monoclinic ordered Ga0.5Al0.5N in No. 6 by DFT-PBE → relative energy E_rel (reference: Pmn21 structure) -0.090 meV atom⁻¹